Simulation summary

At the rev-vdW-DF2 level, MoW8Nb2 (C2/m) shows a density of states within about 0.4 eV of the Fermi level of 0.427 states/eV per atom.

At the HSE06 level, substitutional Cu on the Co site (Cu_Co) (site 2 of 2) in Co3Se4O10Cl2 (C2/m) (1 of 6 replaced) shows a calculated gap between filled and empty levels of 2.865 eV, a net spin moment of the cell of 16 μB and a largest spin moment on one atom of 2.729 μB.

According to r2SCAN, substitutional Pd on the Ni site (Pd_Ni) in gamma-nickel orthosilicate (1 of 8 replaced) has a substitution energy of 2.77 eV.

At the rev-vdW-DF2 level, a (110)-cut slab of Hf4C3N (approximately 11 Å thick, {100} in cubic notation) shows a density of states within about 0.2 eV of the Fermi level of 0.164 states/eV per atom.

According to PET-OMat-S+D3(BJ) (machine-learned potential), substitutional As on the Te site (As_Te) (site 2 of 2) in Cd7S2Se3Te2 (Cm) (1 of 6 replaced) has a substitution energy of 1.18 eV.

At the r²SCAN+rVV10 level, PdTeO3 (C2/m) (remark: doubtful) shows a hole mass (harmonic mean over directions) of 1.678 m_e.

At the r²SCAN+D3(BJ) level, a neutral S-site vacancy (V_S) in Sn3Zr5S (P6_3/mcm) (36-site supercell, all Δμ = 0 relative to the elemental phases) (remark: doubtful: it includes the strain energy of another functional's geometry) shows a formation energy of 3.21 eV.

According to HSE06, the (100) surface of Sc4SbTe3 (I4/mmm) (14.5 Å film) has a work function of 3.26 eV.